DFT results

Li substituting for Pd in LaRhPdGa2 (I-4m2) (1 in 5) was studied in hybrid DFT (HSE06), where its energy of substitution equals 1.51 eV.

SrCuInSe3 (#11) was studied in OFR2, where its calculated band gap equals 0.30 eV.

MgZn2N2(10-11) (#164) (film thickness 5.1 Å) was studied in r2SCAN+D3(BJ), where its calculated band gap equals 0.53 eV.

A neutral Cr-site vacancy (V_Cr) in SrCrNiP2 (#119) (25-atom supercell) was studied in PBEsol+DMFT, where its highest long-lived on-site d-electron moment in the paramagnetic (PM) phase equals 0.535 μB and its largest unscreened (instantaneous) d-shell local moment equals 2.041 μB.

Ag2GeS2Se(110) (#36) (film thickness 12.0 Å) was studied in DFT (r2SCAN), where its E_surf equals 0.29 J m⁻².

Within DFT-PBEsol, AgInTeSe (#24) is found to have a calculated band gap of 0.00 eV.

Y2SnS (I41/amd) was studied in hybrid DFT (HSE06), where its calculated band gap equals 0.00 eV.

Within hybrid DFT (HSE06), a neutral B-site vacancy (V_B) in CaPt3PdB (#191) (36-atom supercell) is found to have a DOS within ~0.4 eV of E_F of 0.352 states/eV per atom.

Ag substituting for Cu (Ag_Cu) (site 1 of 3) in Ru2Co3Cu5 (#187) (6.67% Ag doping) was studied in DFT-PBEsol, where its DOS within ~0.4 eV of E_F equals 0.825 states/eV per atom, its spin polarization P close to the Fermi level equals -11.42 %, its total magnetic moment per cell equals 9.563 μB and its maximum local spin moment equals 1.300 μB.

IrCo2Ga (#216) was studied in OFR2 (remark: doubtful: it includes the strain energy of another functional's geometry), where its E_form equals -0.12 eV per atom.

Within DFT-PBEsol, Rb2AlInBi2H2 (Pm) is found to have an excess enthalpy over a mechanical mixture of P3m1 RbInBiH and P3m1 RbAlBiH of 1.483 meV per atom.

P substituting for Te (site 2 of 3) in Hf2STe3 (Pm) (1 in 12) was studied in DFT (r2SCAN), where its DOS within ~0.4 eV of E_F equals 0.198 states/eV per atom.

Within DFT-PBEsol, zircon-type scandium orthophosphate is found to have an E_form of -3.03 eV per atom.

Ni substituting for Zn (Ni_Zn) (8-fold site) in Ca2Zn3Ga4Sn (#21) (1 of 9 replaced) was studied in DFT-PBEsol, where its DOS within ~0.4 eV of E_F equals 0.282 states/eV per atom.

Within hybrid DFT (HSE06), a slab cut parallel to the (110) plane of MgZrPd2 (thickness ≈ 9 Å, Ga substituted for the outermost Mg) is found to have a vacuum work function of 3.90 eV.

Within hybrid DFT (HSE06), PdAg3(100) (#59) (film thickness 11.6 Å) is found to have a vacuum work function of 4.46 eV.

BaSrRu2Te2O12 (#5) was studied in DFT (r2SCAN), where its E_form equals -1.70 eV per atom.

Ni substituting for Ga (6-fold site) in beta-Ga2O3 (C2/m) (8.33% Ni) was studied in DFT (r2SCAN), where its a-axis length equals 12.13 Å, its unit-cell parameter b equals 3.046 Å, its length of lattice vector c equals 5.821 Å, its average distance from the dopant site to its 6 nearest neighbors equals 1.975 Å and its change in average atomic volume equals -0.664 %.

Within hybrid DFT (HSE06), CaSc4Pd5(110) (#123) (film thickness 7.0 Å) is found to have a vacuum work function of 3.42 eV.

Pb2SnSSe2(100) (#44) (film thickness 8.4 Å) was studied in hybrid DFT (HSE06), where its E_surf equals 0.18 J m⁻².

Within DFT (r2SCAN), FeCo2Ni4(11-20) (#160) (film thickness 4.9 Å) is found to have a vacuum work function of 4.41 eV.

Within DFT (LDA), Ga substituting for In (Ga_In) in In2Bi2Se5 (#164) (1 of 14 replaced) (remark: doubtful: it includes the strain energy of another functional's geometry) is found to have an energy of substitution of 0.30 eV.

Within HSEsol, RhNi3 (#139) (remark: doubtful: the cells may be in different spin or electronic states, so their differences needn't come from the stated change) is found to have a net magnetic moment μ of 0.96 μ_B/atom.

IrCoPtAl(110) (#99) (film thickness 7.8 Å) was studied in PBEsol+DMFT, where its highest long-lived on-site d-electron moment in the paramagnetic (PM) phase equals 1.782 μB, its largest unscreened (instantaneous) d-shell local moment equals 1.960 μB and its m*/m_band equals 4.383.